{"compound": "InAlN2", "space_group": "P3m1, no. 156", "method": "DFT-PBE", "volume [Å³ per atom]": 13.3}
{"compound": "LiScCoH5", "space_group": "P4/nmm", "system": "neutral H vacancy (3-fold site), 32-atom cell", "method": "DFT-PBE", "remark": "doubtful: the moment doesn't fit the electron count, so bands are partly filled on this k-mesh", "net spin moment of the cell [μB]": 0.778, "largest spin moment on one atom [μB]": 0.204}